First-principles data

* Hf3Ti5Zn2 (Amm2): vdW-DF-cx (remark: doubtful: it includes the strain energy of another functional's geometry) formation energy -0.1 eV per atom
* ordered Ga0.625Al0.375As (R3m), R3m order with 25% unlike pairs: r2SCAN formation energy -0.5 eV per atom
* Li2LaSbTe3S (Pm): PBEsol formation energy -1.0 eV per atom
* Na2LiAu3C6 (R32): LAK formation energy 0.0 eV per atom
* Pt3S2Se2Te2 (P3m1): HSE06+D3(BJ) (remark: doubtful: it includes the strain energy of another functional's geometry) formation energy -0.4 eV per atom
* LaSc4Ga5 (P4/mmm): r2SCAN formation energy -0.6 eV per atom
* ordered K2Au2Sn0.5Si0.5 (C2): PET-MAD-S 1.6 (machine-learned potential) formation energy -0.3 eV per atom
* KInBiH (P3m1): RPA@r2SCAN formation energy -0.3 eV per atom
* WBi2 (I4/mcm): r2SCAN formation energy 0.7 eV per atom
* ordered Hf0.5Ti2.5GaO (Amm2): optB88-vdW (remark: doubtful: it includes the strain energy of another functional's geometry) formation energy -1.4 eV per atom
* InRhCo2C (P4/mmm): SevenNet-0 (machine-learned potential) formation energy -0.1 eV per atom
* Ge2C3 (Imm2): r2SCAN-L (remark: doubtful: it includes the strain energy of another functional's geometry) formation energy 0.8 eV per atom
* Rh4CoAl5 (P4/mmm): r2SCAN formation energy -1.0 eV per atom
* ScZr7 (Immm): PBEsol formation energy 0.0 eV per atom
* TiNi3Ge2 (P6_3/mmc): SevenNet-0 (machine-learned potential) formation energy -0.5 eV per atom
* Cs3PSeS2 (Cm), Cm order with 33% unlike pairs: PET-MAD-S 1.6 (machine-learned potential) formation energy -1.1 eV per atom
* BaZn2Si (R3m): PBEsol formation energy -0.2 eV per atom
* Ba2Au6Tl5In (Pm): PET-MAD-S 1.6 (machine-learned potential) formation energy -0.4 eV per atom
* RbMnTe2 (I-4m2): HSE06 (remark: doubtful: it includes the strain energy of another functional's geometry) formation energy -0.7 eV per atom
* Ga4Al3P3Sb4 (R3m): SevenNet-0 (machine-learned potential) formation energy -0.2 eV per atom
* Pt5PbP (P4/mmm): GAM formation energy -0.3 eV per atom
* C6Cl2P2S4 (P21/c): r2SCAN+D3(BJ)-ATM (remark: doubtful: it includes the strain energy of another functional's geometry) formation energy 0.1 eV per atom
* Mo2VS6 (C2/m): rev-vdW-DF2 formation energy -0.9 eV per atom
* NaTaO2 (R3m): RPA@r2SCAN (remark: doubtful: it includes the strain energy of another functional's geometry) formation energy -2.4 eV per atom